| Compound | Space group | System | experiment | Theory | Remark | Result |
|---|---|---|---|---|---|---|
| PdVO3 | P-1 | temperature: 300 | - | Boltzmann equation in the hybrid HSE06 | without scattering by spins, k-mesh untested | mean lattice thermal conductivity at 300 K by the Boltzmann equation in HSE06 8.95 W/(m K); lattice thermal conductivity in its worst direction at 300 K by the Boltzmann equation in HSE06 5.68 W/(m K); ratio of the best direction's lattice thermal conductivity to the worst's at 300 K by the Boltzmann equation in HSE06 1.98 |
| Ag2HgGeTe4 | I-4 | temperature: 300 | - | Boltzmann equation in the hybrid HSE06 | - | mean lattice thermal conductivity at 300 K by the Boltzmann equation in HSE06 0.79 W/(m K); lattice thermal conductivity in its worst direction at 300 K by the Boltzmann equation in HSE06 0.77 W/(m K); ratio of the best direction's lattice thermal conductivity to the worst's at 300 K by the Boltzmann equation in HSE06 1.03; mean width of the phonons, as a share of their frequency, at 300 K by the Boltzmann equation in HSE06 5.82 %; share of the lattice thermal conductivity that is tunnelling between modes at 300 K by the Boltzmann equation in HSE06 10.50 % |
| HgGa2Se3 | C2/m | temperature: 300, grain: 20 | - | Boltzmann equation in the hybrid HSE06+D3 | - | mean lattice thermal conductivity at 300 K by the Boltzmann equation in HSE06 2.35 W/(m K); lattice thermal conductivity in its worst direction at 300 K by the Boltzmann equation in HSE06 0.88 W/(m K); ratio of the best direction's lattice thermal conductivity to the worst's at 300 K by the Boltzmann equation in HSE06 5.26; mean width of the phonons, as a share of their frequency, at 300 K by the Boltzmann equation in HSE06 1.70 %; share of the lattice thermal conductivity that is tunnelling between modes at 300 K by the Boltzmann equation in HSE06 3.00 %; mean lattice thermal conductivity in HSE06 at 300 K in grains of 20 nm 0.990 W/(m K) |
| Ba2MgH6 | P-3m1 | temperature: 300 | - | Boltzmann equation in the hybrid HSE06 | - | mean lattice thermal conductivity at 300 K by the Boltzmann equation in HSE06 4.93 W/(m K); lattice thermal conductivity in its worst direction at 300 K by the Boltzmann equation in HSE06 4.59 W/(m K); ratio of the best direction's lattice thermal conductivity to the worst's at 300 K by the Boltzmann equation in HSE06 1.22; mean width of the phonons, as a share of their frequency, at 300 K by the Boltzmann equation in HSE06 3.58 %; share of the lattice thermal conductivity that is tunnelling between modes at 300 K by the Boltzmann equation in HSE06 4.60 % |
| chalcopyrite lithium aluminum telluride | - | temperature: 300 | - | Boltzmann equation in the hybrid HSE06 | - | mean lattice thermal conductivity at 300 K by the Boltzmann equation in HSE06 7.38 W/(m K); lattice thermal conductivity in its worst direction at 300 K by the Boltzmann equation in HSE06 6.65 W/(m K); ratio of the best direction's lattice thermal conductivity to the worst's at 300 K by the Boltzmann equation in HSE06 1.33; mean width of the phonons, as a share of their frequency, at 300 K by the Boltzmann equation in HSE06 1.25 %; share of the lattice thermal conductivity that is tunnelling between modes at 300 K by the Boltzmann equation in HSE06 1.26 % |
| GaSbS4 | P2/m | temperature: 300 | - | Boltzmann equation in the hybrid HSE06+D3 | - | mean lattice thermal conductivity at 300 K by the Boltzmann equation in HSE06 7.20 W/(m K); lattice thermal conductivity in its worst direction at 300 K by the Boltzmann equation in HSE06 2.89 W/(m K); ratio of the best direction's lattice thermal conductivity to the worst's at 300 K by the Boltzmann equation in HSE06 3.48; mean width of the phonons, as a share of their frequency, at 300 K by the Boltzmann equation in HSE06 2.58 %; share of the lattice thermal conductivity that is tunnelling between modes at 300 K by the Boltzmann equation in HSE06 2.51 % |
| CaF2 | Fm-3m | temperature: 300 | thermal conductivity = 10 W/(m K) (cubic) | Boltzmann equation in the hybrid HSE06 | - | mean lattice thermal conductivity at 300 K by the Boltzmann equation in HSE06 8.17 W/(m K); lattice thermal conductivity in its worst direction at 300 K by the Boltzmann equation in HSE06 8.17 W/(m K); ratio of the best direction's lattice thermal conductivity to the worst's at 300 K by the Boltzmann equation in HSE06 1.00; mean width of the phonons, as a share of their frequency, at 300 K by the Boltzmann equation in HSE06 3.53 %; share of the lattice thermal conductivity that is tunnelling between modes at 300 K by the Boltzmann equation in HSE06 6.83 % |
| Ga2Si2O7 | C2/c | temperature: 300, grain: 20 | - | Boltzmann equation in the hybrid HSE06 | - | mean lattice thermal conductivity at 300 K by the Boltzmann equation in HSE06 13.23 W/(m K); mean width of the phonons, as a share of their frequency, at 300 K by the Boltzmann equation in HSE06 1.20 %; share of the lattice thermal conductivity that is tunnelling between modes at 300 K by the Boltzmann equation in HSE06 2.89 %; mean lattice thermal conductivity in HSE06 at 300 K in grains of 20 nm 3.59 W/(m K) |